PbF3 (space group P42/mcm)
functional: r2SCAN+rVV10
Pb s-orbital contribution to the top of the valence band: 38 %

cotunnite (PbCl2) (space group Pnma)
functional: r2SCAN+rVV10
Pb s-orbital contribution to the top of the valence band: 15 %